According to DFT (PBEsol), GaAl2As3 in P3m1 has a calculated band gap Eg of 1.07 eV.